First-principles data

Crystal	Case	Theory	Remark	Result
amorphous InGaZnO4 of low density (5.24 g/cm³)	Zn atom (bonded to 4 O at 1.89 to 2.02 Å), defect-free, quenched sample 4	r2SCAN meta-GGA	such values missed their lab check; a learned potential made the glass; the sign means little, as η is near 1	quadrupole coupling C_Q of ⁶⁷Zn 20.0 MHz; field-gradient asymmetry η 0.96
methylated amorphous SiO2 (a model of SiOCH), with 2.8 Si-CH3 and 1.4 OH per nm²	reaction O-H* + SiH3(NSi2H6) → O-SiH2(NSi2H6)* + H2, 1.45 nm² cell	rev-vdW-DF2//r2SCAN+rVV10	r2SCAN+rVV10 missed its lab check on barriers; one patch of a glass that a learned potential made; the slab may have a lower form	activation barrier (from the adsorbed state) 1.46 eV; transition-state energy (relative to the separated reactants) 0.93 eV